Computed values

formula & symmetry & functional & shear modulus [GPa] & Young's modulus [GPa] & measured \\
\hline
IrAl3 & P63/mmc & DFT (r2SCAN) & 63 & 168 & - \\
Hf2OsZn & Fm-3m & DFT (PBEsol) & 62 & 166 & - \\
Ti6Ge2Si & P-62m & DFT (r2SCAN) & 84 & 210 & - \\
TlCuTiTe3 & P21/m & DFT (r2SCAN) & 15 & 39 & - \\
TiNbNH & P3m1 & DFT (r2SCAN) & 108 & 278 & - \\
Co3Si6H & P-3m1 & DFT (r2SCAN) & 74 & 195 & - \\
Ba2HfTiO6 & Fm-3m & DFT (r2SCAN) & 112 & 277 & - \\
Ta3B2C & Cmmm & DFT (r2SCAN) & 137 & 358 & - \\
Hf9HgSn2 & P63/mmc & DFT (r2SCAN) & 51 & 133 & - \\
Th3GeO4 & P4/mmm & DFT (PBEsol) & 48 & 129 & - \\
Ta2Be & I4/mcm & DFT (r2SCAN) & 130 & 320 & - \\
D019 YAl3 & P63/mmc & DFT (r2SCAN) & 45 & 112 & - \\
Mg2Pd5P2 & P4/mmm & DFT (PBEsol) & 52 & 139 & - \\
HfMoNiB2 & Imm2 & DFT (r2SCAN) & 179 & 434 & - \\
α-quartz SiO2 & P3221 & DFT (r2SCAN) & 44 & 96 & shear modulus 45 GPa (quartz, isotropic polycrystalline average), Young's modulus 76 GPa (quartz, single crystal, whisker, along whisker axis) \\
VW4B3 & Cmcm & DFT (r2SCAN) & 203 & 507 & - \\
Zr3BeB5 & P-62m & DFT (r2SCAN) & 214 & 484 & - \\
Zr6Re6AlSi5 & P-62m & DFT (r2SCAN) & 131 & 326 & - \\
ZrReSi & P-62m & DFT (r2SCAN) & 139 & 345 & - \\
Be5Zn7AsP7 & P-4m2 & DFT (r2SCAN) & 46 & 117 & - \\
HfTiFe2Sb2 & P-4m2 & DFT (r2SCAN) & 69 & 172 & - \\
Hf3N & R-3m & DFT (r2SCAN) & 92 & 231 & - \\
ScCuSn & P63mc & r²SCAN+rVV10 & 64 & 157 & - \\
Sc6CuSn2 & P-62m & r²SCAN+rVV10 & 38 & 98 & - \\